{"formula": "Na3CeSb2S6", "sg": "C2/m, No. 12", "xc": "r2SCAN", "opposite-spin valence band edge below the VBM [eV]": 1.10, "opposite-spin conduction band edge above the CBM [eV]": 0.05}